Simulation summary

Compound & Space group & Case & Method & Remark & Result \\
\hline
NbF₄⁺ + NCO⁻ channel in the electron-impact ion-pair dissociation of gas-phase NbF₄(NCO) & - & - & CCSD(T)//ωB97X-D3(BJ) & not checked against measurements & thermochemical onset at 0 K 8.49 eV \\
Ir(CH₂CHCH₂)₃* → Ir(CH₂CHCH₂)₂(CH₂CHCH)* + H* on Ir(111) precovered with 7.4 O/nm² & - & supercell area of 1.61 nm² & harmonic transition-state theory on r²SCAN+rVV10//rev-vdW-DF2 & the same calculation in rev-vdW-DF2 missed its lab check on clean surfaces' barriers; the barrier may be too low, as DFT didn't follow the whole path; any barrier to entering the layer is left out; may be too fast, as any rise to the separated fragments isn't counted & base-10 logarithm of the reaction probability per incident gas molecule at 300 °C, if not blocked by the layer 0.0 \\
a-InGaZnO (In:Ga:Zn = 2:1:2) & - & O atom (bonded to 2 In and 1 Zn; to 2 In, 1 Ga and 1 Zn without the defect; 2.93 Å from the defect) at an O vacancy (charge 0; the missing O was bonded to 2 Ga and 1 Zn; nearest metals Ga at 1.3 Å, Zn at 1.9 Å, Ga at 2.7 Å, Zn at 2.8 Å and In at 3.4 Å) & HSE06 on r²SCAN geometries & such values missed their lab check; a learned potential made the glass; includes a lasting rearrangement of the glass & ¹⁷O quadrupolar coupling constant C_Q 5.15 MHz \\
free-standing rutile (P42/mnm) TiO₂(110) slab with 6 cation layers & - & 2×1 cell, bare, 1 Sr on Ti sites and 1 O vacancy per 38 Å² cell, dopants in the middle layers & one-shot HSE06 on r²SCAN+rVV10 orbitals and geometries & not checked against measurements & solution energy (taking up rock-salt SrO and giving off rutile TiO2) 0.889 eV per Sr \\
Al-doped tetragonal (P42/nmc) Hf₀.₂₅Zr₀.₇₅O₂ with Al on 12.5% of cation sites and compensating vacancies on 3.12% of O sites & - & zero pressure, one Zr₂₁Hf₇Al₄O₆₂ SQS & r²SCAN+rVV10 & not checked against measurements; the tetragonal cell is distorted, and is tetragonal only on average & shortest axis of the pseudocubic unit cell 5.038 Å; intermediate pseudocubic lattice parameter 5.070 Å; longest edge of the pseudocubic cell 5.143 Å \\
amorphous In-Ga mixed oxide with a molar In-to-Ga ratio of 2:1 & - & O atom (of a hydroxyl; neighbours In at 2.18 Å (which has 6 O), Ga at 2.24 Å (6 O), In at 2.25 Å (6 O); H at 0.979 Å; 0.98 Å from the defect) at interstitial H (charge +1; as a hydroxyl; nearest metals Ga at 2.6 Å, In at 2.7 Å, In at 2.8 Å, In at 2.8 Å and Ga at 3.1 Å) & r2SCAN & such values missed their lab check; a learned potential made the glass & ¹⁷O quadrupolar coupling constant C_Q -5.86 MHz; asymmetry parameter η of the electric field gradient tensor 0.66 \\
GaN(0001) with adsorbed H & - & reaction AlCH3(g) + H* → AlH(CH3)* (insertion in a surface bond) at a surface Ga atom, 3/4 ML H, 1.05 nm² supercell & r²SCAN+rVV10 & - & transition-state interatomic distance of the Al–Ga bond made in the reaction 2.67 Å; transition-state interatomic distance of the Al–H bond made in the reaction 1.59 Å; d(Ga–H) at the TS (bond cleaved) 2.19 Å; lower bound on ν‡ (imaginary mode, absolute value) 624 cm⁻¹ \\
cristobalite-like GeSe2 & I-42d & Bi on Se's site & HSE06 & not checked against measurements & lowest value of q among the stable charge states -1 e \\
monoclinic HfO₂ & - & lanthanum substitutional on hafnium (La_{Hf}), charge +2, spin 3/2, about C1 symmetry, nucleus: O with 1 O at 2.09 Å and 4 Hf at 2.20 to 2.45 Å, 8.04 Å from the atom with the most spin & DD-PBE0 on HSE06 geometries & a lower, rearranged state exists & isotropic hyperfine interaction with the oxygen-17 nucleus -23.9 MHz; A_dip(¹⁷O) (A∥ = A_iso + 2A_dip) -24.4 MHz; ¹⁷O quadrupole coupling constant -7.18 MHz; Voronoi spin population of the atom 0.451 electrons \\
H interstitial at the Si-terminated NiSi₂(111)–N-terminated TiN(111) coincidence interphase boundary & - & one solute atom per 0.88 nm², with TiN strained -2.8% and -2.8% to fit a 7:12 surface-cell match at 10.9° rotation & PBEsol & the same calculation in r2SCAN missed its lab check; an idealized interface, with no sites tried inside the TiN; the conductor would break within itself first; the fracture surfaces are metastable & change in ideal work of separation per segregant atom, Rice-Wang thermodynamic model, segregant on the NiSi₂ fracture surface (negative if embrittling) -0.54 eV \\
elementary step CHC(CF₃)O* + * → CC(CF₃)O* + H* on Rh(100) & - & - & optB88-vdW//rev-vdW-DF2 & the same calculation in rev-vdW-DF2 missed its lab check & transition-state energy relative to the adsorbed reactant 0.95 eV \\
non-crystalline HfOF₂ & - & reaction Hf* + F* + Zn(C2H5)2(g) → Hf(C2H5)* + ZnF(C2H5)(g) at a top Hf atom (originally bonded to 6 F), 1.39 nm² supercell & ωB97M-V//r²SCAN+rVV10 & not checked against measurements; a state may be metastable; one site of one small amorphous model & reaction energy of ligand uptake 1.08 eV \\